{"compound": "alpha-iron", "method": "LDA", "mean density of states in a window of roughly ±0.4 eV centred on E_F [states/eV per atom]": 0.921, "spin polarisation in the vicinity of the Fermi level [%]": 32.12, "maximum spin magnetic moment on a single atom [Bohr magnetons]": 2.215, "experiment": "ordered moment = 2.2 μB (for Fe, polarized neutron diffraction)"}
{"compound": "Ni₉SiSb₂", "space_group": "#123", "method": "r²SCAN+rVV10", "mean density of states in a window of roughly ±0.4 eV centred on E_F [states/eV per atom]": 0.672}
{"compound": "Sr-Ir-Zn compound Sr₂IrZn₇", "space_group": "#115", "system": "neutral strontium vacancy, 30-atom cell", "method": "r²SCAN+D3(BJ)+SOC", "mean density of states in a window of roughly ±0.4 eV centred on E_F [states/eV per atom]": 0.472}
{"compound": "La₃In₄Ge (lanthanum indium germanide)", "space_group": "#140", "system": "thallium-on-indium substitution, 1 in 16", "method": "r2SCAN", "remark": "doubtful: the cells may differ in a second way, such as a distortion that only some of them made, so their differences needn't come from the stated change", "mean density of states in a window of roughly ±0.4 eV centred on E_F [states/eV per atom]": 0.602}
{"compound": "Ti₂IrSi₂ (titanium iridium silicide)", "space_group": "#127", "system": "cobalt-on-iridium substitution, 1 in 8", "method": "PBEsol", "mean density of states in a window of roughly ±0.4 eV centred on E_F [states/eV per atom]": 0.536}
{"compound": "Sn₅C₃Ge₂", "space_group": "#156", "system": "neutral tin vacancy (site 5 of 5), 30-atom cell", "method": "r2SCAN", "mean density of states in a window of roughly ±0.4 eV centred on E_F [states/eV per atom]": 0.177}
{"compound": "TiMo₂TaSe₈ (titanium molybdenum tantalum selenide)", "space_group": "#25", "method": "optB88-vdW", "mean density of states in a window of roughly ±0.4 eV centred on E_F [states/eV per atom]": 0.597}
{"compound": "ZrMoN2", "space_group": "P-6m2", "system": "S substituting for N (next to 3 Mo and 2 Zr), 1 in 16", "method": "r2SCAN", "mean density of states in a window of roughly ±0.4 eV centred on E_F [states/eV per atom]": 0.433}
{"compound": "Sc-Pd-Ag compound Sc₃PdAg₂", "space_group": "#123", "system": "neutral palladium vacancy, 24-atom cell", "method": "r2SCAN", "mean density of states in a window of roughly ±0.4 eV centred on E_F [states/eV per atom]": 0.841}
{"compound": "Sc₅SbP₃Se", "space_group": "#8", "method": "PBEsol", "mean density of states in a window of roughly ±0.4 eV centred on E_F [states/eV per atom]": 0.240, "mixing energy relative to Sc₅Sb₄Se and Sc₅P₄Se in the I4/m structure [meV per atom]": 40.07}
{"compound": "Ni₃PtPdGeSi₃", "space_group": "#6", "method": "r2SCAN", "mean density of states in a window of roughly ±0.4 eV centred on E_F [states/eV per atom]": 0.348, "mixing energy relative to Pd₂Ni₃GeSi₃ and Pt₂Ni₃GeSi₃ in the Amm2 structure [meV per atom]": -4.794}
{"compound": "Sc2Se", "space_group": "I4/mmm", "method": "HSE06", "mean density of states in a window of roughly ±0.4 eV centred on E_F [states/eV per atom]": 0.588}